PBEsol run on Ga monomer on Hf(0001) finished: distance to the nearest Hf atom (at the easiest hop's saddle) = 2.69 Å, height above the clean surface's outermost atom (at the easiest hop's saddle) = 2.08 Å, magnitude of its Hirshfeld spin moment (at the easiest hop's saddle) = 0.00 μB